DFT results

At the Boltzmann transport with scattering in proportion to the density of states (r2SCAN's bands fitted to HSE06's, with spin-orbit coupling) level, orthorhombic LaGaOSe$_2$ (space group Pca2$_1$, orthorhombic) (temperature: 900, bands: hse06, doping: 19) shows a Seebeck coefficient α at 900 K for 10¹⁹ cm⁻³ electron doping with relaxation time τ ∝ 1/DOS of -397 μV/K and a p-type Seebeck coefficient S (10¹⁹ cm⁻³, 900 K, DOS-proportional scattering) of 329 μV/K. At the Boltzmann transport with scattering in proportion to the density of states (r2SCAN's bands fitted to HSE06's, with spin-orbit coupling) level, cubic ordered Mg$_{0.75}$Zn$_{0.25}$Se (space group P-43m, cubic) (temperature: 900, bands: hse06, doping: 19) shows a Seebeck coefficient α at 900 K for 10¹⁹ cm⁻³ electron doping with relaxation time τ ∝ 1/DOS of -182 μV/K and a p-type Seebeck coefficient S (10¹⁹ cm⁻³, 900 K, DOS-proportional scattering) of 465 μV/K. At the scattering in proportion to the density of states in r2SCAN with spin-orbit coupling level, rhombohedral CdGa$_4$Sb$_4$S (space group R3m, rhombohedral) (temperature: 900, doping: 19) shows a Seebeck coefficient α at 900 K for 10¹⁹ cm⁻³ electron doping with relaxation time τ ∝ 1/DOS of -37 μV/K and a p-type Seebeck coefficient S (10¹⁹ cm⁻³, 900 K, DOS-proportional scattering) of -81 μV/K.